The band of the rock of CH3 bonded to O (6 modes per cell) at the reacting site after the step Hf-O-H* + Ti(OMe)4 → Hf-O-Ti(OMe)3* + MeOH (earlier: HfCl4 binds at O-H and loses Cl as HCl, then H2O replaces the grafted group's Cl with OH, releasing HCl (three times)) on SiO2(101) (α-cristobalite, 4.9 single silanols/nm²) (in-plane cell area of 1.6 nm²) was studied in DFT (PBEsol) (remark: not checked against measurements; the product may have lower forms; rough, from few k-points), where its infrared intensity (per cell, summed over both in-plane directions) equals 37 km/mol.